When an ordered monolayer of the sulfonic acid C8H18O3S (R-SO3H → RSO3* + ½ H2, R = octyl) on bare TiN(100) (3.74 molecules per nm², 1 per cell) is calculated with rev-vdW-DF2, the number of gauche defects in the tails is 0 per cell, the average number of bonds formed with the substrate is 2 per molecule and the average O–Ti bond length (molecule–surface) is 2.08 angstrom.

We ran rev-vdW-DF2 on an ordered monolayer of the alcohol C12H26O (R-OH → RO* + ½ H2, R = dodecyl) on clean aluminum (111) surface (areal density 4.84 nm⁻², 1-molecule supercell) and found that its number of gauche defects in the tails is 0 per cell, its average number of bonds formed with the substrate is 3 per molecule and its average O–Al bond length (molecule–surface) is 2.06 angstrom.

When an ordered monolayer of the alcohol C10H5F17O (R-OH → RO* + H*, R = 1H,1H,2H,2H-perfluorodecyl, H* on a surface anion) on bare rutile SnO2(110) (1.86 molecules per nm², 2 per cell) is calculated with rev-vdW-DF2 (remark: sensitive to the slab's thickness), the number of gauche defects in the tails is 0 per cell, the average number of bonds formed with the substrate is 1 per molecule and the average O–Sn bond length (molecule–surface) is 2.04 angstrom.